Computed values

At the DFT-PBEsol level, a 3-atom Ag cluster on bare monoclinic HfO2(-111) (unreacted with the surface) (remark: the same calculation in r2SCAN+rVV10 missed its lab check) shows an energy of the heaped or upright form less the flat-lying form of 0.20 eV.